Computed values

According to r²SCAN, tetragonal K2NiBr5 (space group I4mm) has a second-order elastic constant C44 of 2.50 GPa, a largest local magnetic moment (spin contribution) of 0.927 μB, a polycrystalline Poisson's ratio ν (Hill average) of 0.377, a longitudinal acoustic velocity (polycrystalline average) of 2.416 km/s, a polycrystalline transverse sound velocity of 1.073 km/s and a θD from the mean sound velocity of 113.3 K.